DFT results

1. P63/m Ti3Se4(11-20) on Im-3m Nb(110): r2SCAN+rVV10 ideal work of separation (W_sep) 2.12 J/m², shortest nearest-neighbour distance across the interface 2.51 Å, contact potential V_c -0.229 eV
2. Ga₄GeO₈ (001) with a monoclinic Ga₂O₃ (100) overlayer: r2SCAN+rVV10 ideal work of separation (W_sep) 1.51 J/m², shortest nearest-neighbour distance across the interface 1.86 Å, interfacial dipole shift -1.22 eV
3. LaS (100) with a TiC (100) overlayer: r2SCAN+rVV10 ideal work of separation (W_sep) 1.46 J/m², shortest nearest-neighbour distance across the interface 2.63 Å, contact potential V_c 2.57 eV
4. PtCoO₂ (01-12) with a Pd₇Se₂ (100) overlayer, fit 3: r2SCAN+rVV10 ideal work of separation (W_sep) 1.95 J/m², shortest nearest-neighbour distance across the interface 2.17 Å, contact potential V_c -0.139 eV
5. InSe (0001) [P6₃/mmc] with an AgAuF₄ (112) overlayer: r2SCAN+rVV10 ideal work of separation (W_sep) 0.317 J/m², shortest nearest-neighbour distance across the interface 2.81 Å, interfacial dipole shift 0.695 eV
6. LaRh (111) with a RuAl (110) overlayer, fit 3: r2SCAN+rVV10 ideal work of separation (W_sep) 2.85 J/m², shortest nearest-neighbour distance across the interface 2.46 Å, contact potential V_c 1.60 eV
7. La₄Ti₃O₁₂ (0001) with a Hf (0001) overlayer: r2SCAN+rVV10 (remark: this method failed a lab check: work of separation) ideal work of separation (W_sep) 2.49 J/m²
8. bilayer MgAl2S4: r2SCAN+rVV10 (remark: this method failed a lab check: work of separation) work of adhesion (W_ad) 0.240 J/m²
9. P42/mnm ZnF2(100) on P-4m2 InGaSb2(112) [zincblende (110)]: r2SCAN+rVV10 ideal work of separation (W_sep) 0.577 J/m², shortest nearest-neighbour distance across the interface 1.99 Å, interfacial dipole shift 0.783 eV
10. Ca₃SnO (100) with a NiB (010) overlayer, fit 3: r2SCAN+rVV10 (remark: this method failed a lab check: work of separation) ideal work of separation (W_sep) 1.21 J/m²
11. P42/mnm SnO2(100) on Fddd Ag2SO4(111), fit 2: r2SCAN+rVV10 ideal work of separation (W_sep) 0.930 J/m², shortest nearest-neighbour distance across the interface 2.04 Å, interfacial dipole shift 1.37 eV
12. P4/nmm Ba2OTe(001) on I41/a ZrGeO4(001): r2SCAN+rVV10 ideal work of separation (W_sep) 0.571 J/m², shortest nearest-neighbour distance across the interface 2.87 Å, interfacial dipole shift -1.13 eV
13. Cu₂O (110) with a Ba₂ZnN₂ (110) overlayer: r2SCAN+rVV10 ideal work of separation (W_sep) 1.87 J/m², shortest nearest-neighbour distance across the interface 1.86 Å, interfacial dipole shift -1.53 eV
14. MnPt (101) with a TiH₂ (101) overlayer: r2SCAN+rVV10 ideal work of separation (W_sep) 2.56 J/m², shortest nearest-neighbour distance across the interface 1.97 Å, contact potential V_c -1.02 eV
15. CaF₂ (110) with a Sr₂B₂O₅ (100) overlayer, fit 2: r2SCAN+rVV10 ideal work of separation (W_sep) 0.913 J/m², shortest nearest-neighbour distance across the interface 2.28 Å, interfacial dipole shift 0.290 eV
16. Mo(110) on Mo2N(101) (anti-anatase structure): r2SCAN+rVV10 separation work 4.67 J/m², interfacial work of adhesion (bounded above by 2γ of the metal) 4.67 J/m², wetting angle θ 67.3 degrees, interfacial distance 1.44 Å